First-principles data

Calculations on the gas-phase reaction W(CO)5(PEt3) → W(CO)5 + PEt3 with ωB97M-V//PBE0-D3(BJ) (remark: this method missed its lab check) yield a bond dissociation enthalpy, ΔH_298 of 230.7 kJ/mol, a reaction Gibbs energy, ΔrG, at T = 298 K and p = 1 bar of 174 kJ/mol, a reaction Gibbs energy, ΔrG, at T = 500 K and p = 1 bar of 133 kJ/mol and a reaction Gibbs energy, ΔrG, at T = 700 K and p = 1 bar of 93 kJ/mol. Calculations on the reaction Ru(EtCp)(dmpd)* + H* → Ru(EtCp)* + Hdmpd* on Ru(0001) precovered with 10.1 H per nm² (1.59 nm² cell, Hdmpd: 2,4-dimethyl-1,3-pentadiene, dmpd: 2,4-dimethylpentadienyl) with RPBE//rev-vdW-DF2 (remark: the barrier may be too high, as the path starts above the reactants' lowest state; the search may have missed a lower arrangement of the layer; the path may rise further; only an estimate, as no saddle converged) yield an activation energy relative to the separately adsorbed reactants of 1.38 eV. With ωB97X-D3(BJ), we obtain for the product complex for the gas-phase ligand-exchange reaction GaF3 + Zn(C2H5)2 → Ga(C2H5)F2 + Zn(C2H5)F (spin singlet) an interatomic distance R(Ga-F) for the bond cleaved during the reaction of 1.91 angstrom, a MBO of the Ga–F bond that breaks in the reaction of 0.50, an interatomic distance R(Zn-C) for the bond cleaved during the reaction of 4.44 angstrom, a MBO of the Zn–C bond that breaks in the reaction of 0.00, a distance between the Ga and C atoms that become bonded in the reaction of 1.94 angstrom and a bond order (Mayer) of the Ga–C bond formed on going from reactants to products of 1.04. Calculations on the hafnium osmium silicide HfOsSi (#189) (geometry optimized at the r²SCAN level) with HSE06 + Boltzmann transport with a constant mean free path (remark: the same calculation in r2SCAN missed its lab check; a component's sign depends on the scattering that is assumed; so anisotropic that a polycrystal's value can lie far from the mean) yield an ordinary Hall effect (OHE) coefficient in a weak a-axis magnetic field at 295 K (negative for electrons) of -2.41 ×10⁻¹⁰ m³/C, a normal Hall coefficient at 295 K in a weak magnetic field parallel to c (negative for n-type conduction) of -19.4 ×10⁻¹⁰ m³/C and a direction-averaged ordinary low-field Hall coefficient RH at 295 K (negative for electrons) of -8.09 ×10⁻¹⁰ m³/C. Calculations on Al on Si's site next to N on Si's site in diamond cubic Si (Fd-3m) (charge 0, C3v symmetry, atom: the defect's N, with 3 Si and 1 Al as neighbours) with RPBE at r2SCAN's lattice yield an Einstein wavenumber ν̃_E in the stiffest direction with the remaining atoms held fixed (supercell of 64 sites, one k-point) of 439 1/cm. Calculations on the gas-phase ion-pair formation e⁻ + Zr(NH2)2(NMe2) → Zr(NH2)(NMe2)⁺ + NH2⁻ + e⁻ with CCSD(T)//ωB97X-D3(BJ) (remark: not checked against measurements) yield a thermochemical threshold Eth(0 K) of 9.49 eV. Calculations on a C atom (in C3H9Si; bonded to 3 H and Si; one of 3 alike) of reacted SiMe3Cl (split into C3H9Si (on O) and Cl (on Hf)) on hydroxylated monoclinic HfO2(-111) surface (2.3 terminal OH/nm², 2.3 bridging OH/nm²) (at a coverage of 0.76/nm²) with r2SCAN+rVV10 (remark: other products may be lower) yield a C–H bond length of 1.09 angstrom, a C–Si bond length of 1.86 angstrom and a height along the surface normal, measured from the adsorbate-free slab's topmost heavy atom of 2.6 angstrom. Calculations on aluminum diffusion by exchange with a vacancy in zirconium boride ZrB2 (#191) (substitutional on the Zr site, paired with V_Zr) with HSE06 on r2SCAN geometries (remark: not checked against measurements; a hybrid on so coarse a k-mesh is unreliable in a metal; activation energies built on it missed their lab check) yield a migration barrier within the (001) plane of 5.03 eV. With r2SCAN+rVV10, we obtain for a vacuum-separated Hf0.5Zr0.5O2 (111) slab containing 5 cation planes and constructed from the non-centrosymmetric orthorhombic structure (space group Pca2_1) (polarization along c, Hf and Zr on alternating planes, (1×2) surface cell of 91 Å² with 1 OH⁻ bound to the positive side and 1 H⁺ to the negative side) (remark: not checked against measurements; sensitive to the arrangement of H) an E_vac(P+ face) − E_vac(P− face) of -0.71 eV and an ionisation energy change ΔIE from the bare film (bulk band-edge reference, two-face average) of -0.33 eV. Calculations on gaseous PtOF2 (name: difluorooxoplatinum) with ωB97M-V//ωB97X-D3(BJ) yield a proportion of Pt 5d character in the extra electron's orbital in the optimised anion structure of 42 %, a proportion of Pt 6s character in the extra electron's orbital in the optimised anion structure of 23 %, a proportion of O 2p character in the extra electron's orbital in the optimised anion structure of 20 %, a proportion of F 2p character in the extra electron's orbital in the optimised anion structure of 12 % and an RMS radius of the excess-electron orbital in the relaxed anion of 1.5 angstrom. Calculations on the mean spectrum of 8 random O atoms in amorphous InGaZnO4 (defect-free, quenched sample 1, 1 eV broadening, energy scale calibrated to ZnO's measured peak) with LAK with a full core hole on r2SCAN geometries (remark: such values missed their lab check; a learned potential made the glass) yield an O K-edge absorption onset at a cross section of 0.25 Mb of 531.98 eV, an O K-edge XAS centroid (528–548 eV) of 538.48 eV and an energy of the sole O K-edge XANES peak of 533.8 eV. With rev-vdW-DF2//r2SCAN+rVV10, we obtain for the reaction 1/2 S2(g) → S(surface) on copper (111) surface, bare before adsorption, with 4.6 × 10¹⁴ S atoms/cm² adsorbed (0.66 nm² surface cell) (remark: r2SCAN+rVV10 missed its lab check) an integral reaction energy at this coverage, averaged from zero coverage of -1.98 eV and an average reaction energy from 1.5 per nm² to this coverage of -1.98 eV. Calculations on the band of the Si-C stretch of CH3 bonded to Si (mixed with the motion of the slab's own bonds; 8 modes per cell) on α-cristobalite SiO2(101) with 4.9 Si-CH3 per nm² (1.6 nm² cell) with rev-vdW-DF2 (remark: such values missed their lab check in r2SCAN+rVV10; less sure, as it couples to atoms that were held) yield an intensity-weighted average harmonic wavenumber of 751 1/cm. With DFT-r2SCAN, we obtain for an O atom (bonded to 3 Ga; 2.88 Å from the defect) at interstitial H (charge -1; as a hydroxyl; nearest metals Ga at 2.6 Å, Ga at 2.6 Å, Ga at 2.8 Å, Ga at 2.9 Å and Ga at 3.1 Å) in a-Ga2O3 (remark: not checked against measurements; a learned potential made the glass; metals trap two of the electrons, and in HSE06 such forms are almost never as stable as charge +1; includes a lasting rearrangement of the glass; without the cell's charged background, about 0.2 eV higher per unit of positive charge; with the core hole its sign may differ) an initial-state O 1s core-level shift (CLS) from the mean O binding energy in the defect-free film of 0.21 eV and a ΔEB(O 1s, initial state) with respect to the same site in the defect-free cell of -0.19 eV. Calculations on the second intermediate in the aqueous cleavage of the Si-Si bond of SiH2-SiH2 in the ring SiH2(SiH2)3 (a cluster model of amorphous silicon) by HF2⁻ (3 further explicit waters, etchant at 1 mol/L, associative path; at this point: with the bond broken and a new group on the center) with B3LYP-D4/C-PCM yield a Si–Si_LG distance (LG: leaving group) of 4.101 angstrom, a new-bond length d(Si–F) of 1.655 angstrom and an entering group–reaction centre–leaving group bond angle of 144 °. Calculations on the reaction (EtCp)* → cyclo[C(CHCH3)CHCHCHCH]* + H* on Ru/Si-terminated CsCl-type RuSi(110) with r2SCAN+rVV10//rev-vdW-DF2 (remark: not checked against measurements) yield a ΔE_rxn (species adsorbed separately) of 0.32 eV. With DFT-HSE06, we obtain for O on S's site in 3R-MoS2 (R3m) (on the 3a site with 3 Mo neighbours at a mean 2.40 Å) a stable dopant charge state q (the only one) of 0.00 e. With B2GP-PLYP-D3(BJ)//ωB97X-D3(BJ), we obtain for the gas-phase dissociative ionization e⁻ + TiCl4(SMe2) → TiCl4⁺ + Me2S + 2 e⁻ (remark: not checked against measurements) a thermochemical threshold Eth(0 K) of 11.89 eV. With ωB97M-V//ωB97X-D3(BJ), we obtain for the gas-phase dissociative ionization e⁻ + SeH(NHMe) → Se(NHMe) + H⁺ + 2 e⁻ (remark: not checked against measurements) a thermochemical threshold Eth(0 K) of 16.19 eV. Calculations on the reaction MoO2Cl2* + Si* → MoO2Cl* + SiCl* on Mo(110) precovered with 10.7 Si per nm² (surface cell area 1.12 nm²) with RPBE//rev-vdW-DF2 (remark: the surface itself rearranges; the clean surface's value is doubtful) yield a coverage-induced shift of the transition-state energy from its clean-surface value, both relative to the gas phase of 1.84 eV. With HISS, we obtain for a C dangling bond (backed by three Si, a C adatom over a second-layer C) with added H near the interface of SiO2 on the polar faces of 4H-SiC (0.4 Å into the a-SiO2 from interface 1, (0001) Si face of 4H-SiC in contact with SiO2) (remark: one site in one model; a lower structure may be missing; the defect moves or rebonds away from this site; the same calculation in HSE06 missed its lab check) an Et − Ev (+2/0), 4H-SiC of 0.85 eV. Calculations on the gas-phase reaction Ni(tmeda)Cl2 → Ni(tmeda)Cl + Cl (tmeda: tetramethylethylenediamine) with a collision-limit estimate on PBE0-D3(BJ) with Lindemann falloff (remark: not checked against measurements) yield a common logarithm of an upper bound to k in s⁻¹ at 300 °C, N2 bath gas at 100 Pa of -15.6. With PBEsol (partly with r2SCAN force constants) + T-matrix and Boltzmann transport, we obtain for the point defect C_{Ge} in diamond-cubic Ge (#227) (defect charge q = 0, n_def = 1 × 10^20 cm^-3, T = 300 K, RTA solution) (remark: the same calculation in r2SCAN missed its lab check; the host's gap nearly or wholly closes in this functional; sensitive to a small gap between the defect's levels) a phonon frequency f_50 at 50% of the accumulated κph of 1.1 THz and a phonon mean free path at 50% cumulative thermal conductivity of 700 nm. Calculations on an O atom (neighbours In at 2.11 Å (which has 6 O), In at 2.13 Å (6 O), In at 2.19 Å (6 O), In at 2.37 Å (6 O)) in amorphous oxide with a metal composition of In:Ga:Zn = 3:1:1 (sample 3, generated by quenching, no defect introduced) with LAK ΔSCF on r2SCAN geometries (remark: not checked against measurements; a learned potential made the glass) yield an O 1s core-level binding energy shift relative to the O average in the defect-free film of -0.23 eV. Calculations on an In atom (bonded to 6 O; 3.69 Å from the defect) at an O vacancy holding two H (charge +2; as one H on metal and a hydroxyl; the missing O was bonded to 2 In and 2 Zn; nearest metals Zn at 1.9 Å, In at 2.0 Å, In at 2.3 Å, Zn at 3.0 Å and Zn at 3.5 Å) in amorphous In-Zn-O with In:Zn = 1:2 with DFT-r2SCAN (remark: such values missed their lab check, which had only other elements; a learned potential made the glass) yield a ¹¹⁵In quadrupolar coupling constant C_Q of 268 MHz and an EFG asymmetry parameter η of 0.51. With r2SCAN+rVV10, we obtain for the reaction In-O + H2O → In-OH + H-O of one molecule with one In-O bond in In2O3 (amorphous) (one representative scissile bond (2.23 Å), attacked In centre bound to 6 O, leaving-group O bound to 4 In at 101°, 103° and 114° to the scissile bond) (remark: this method missed its lab check on reaction energies; a learned potential made the glass; other bonds change too; the search is unsure in glasses with a metal; includes a lasting rearrangement of the glass) a G(products) − G(reactants) at 25 °C with each gas at 1 bar of 0.97 eV, a G(products) − G(reactants) at 400 °C with each gas at 1 bar of 1.63 eV and a G(products) − G(reactants) at 900 °C with each gas at 1 bar of 2.47 eV. Calculations on the gas-phase dissociative ionization e⁻ + Zr(OMe)4(OH2) → Zr(OMe)4 + H2O⁺ + 2 e⁻ with PBE0-D3(BJ)//ωB97X-D3(BJ) (remark: not checked against measurements) yield a thermochemical threshold Eth(0 K) of 12.75 eV. Calculations on an O vacancy holding one H (charge -1; with two electrons trapped on metals) in amorphous In-Ga-Zn oxide (In:Ga:Zn = 1:3:2) with DFT-r2SCAN (remark: not checked against measurements; a learned potential made the glass; without the cell's charged background, about 0.2 eV higher per unit of positive charge; with the core hole its sign may differ; some sites may ionize in a larger cell; some sites aren't minima in HSE06; some sites include a lasting rearrangement of the glass; most sites are probably less stable than at charge +1) yield a mean of 17 per-site averages of the initial-state O 1s XPS binding energy shift for oxygen within 4 Å of the defect, with respect to the same atoms in its absence of -0.11 eV, an initial-state O 1s BE shift (avg. over O within 4 Å of the defect vs. same atoms without it, min. of 17 sites) of -0.38 eV and an initial-state ΔEB(O 1s) (mean for the defect's O neighbors within 4 Å, referenced to the same atoms in the defect-free cell, highest of 17 sites) of 0.09 eV. With harmonic transition-state theory on r2SCAN+rVV10//rev-vdW-DF2, we obtain for dissociation of adsorbed CH2OH into CHOH* and H* on Al-terminated θ-CuAl2(001) (remark: the same calculation in rev-vdW-DF2 missed its lab check on barriers) a log₁₀ of the forward rate constant kf (s⁻¹) at 200 °C of -1.2, a log₁₀ of the forward rate constant kf (s⁻¹) at 300 °C of 1.2, a log₁₀ of the forward rate constant kf (s⁻¹) at 400 °C of 3.0 and a log10 of the site-normalized backward rate constant in s⁻¹ at unit coverages, 300 °C of 0.0. With ωB97M-V//ωB97X-D3(BJ), we obtain for gaseous CuCl(NCMe) (name: (acetonitrile)chlorocopper) a weight of Cl-centered 3p orbitals in the vertical-ionization hole orbital of 54 %, a weight of Cu-centered 3d orbitals in the vertical-ionization hole orbital of 43 % and a root-mean-square radius of the orbital emptied on vertical ionisation of 1.6 angstrom. Calculations on intermetallic La3Pd4 (#148) (geometry optimized at the r²SCAN level) with DFT-r2SCAN yield a ρλ along the a axis at constant λ of 34.3 ×10⁻¹⁶ Ω m², a ρ₀λ product along c (constant mean free path approximation) of 16.7 ×10⁻¹⁶ Ω m² and a ratio λ/⟨σ⟩ of mean free path to direction-averaged conductivity (constant λ) of 25.3 ×10⁻¹⁶ Ω m². Calculations on CH2 adsorbed on CoAl(110) exposing both Al and Co atoms with rev-vdW-DF2 (remark: this method missed its lab check) yield a formation energy referenced to gas-phase CH4 and H2 of 0.79 eV.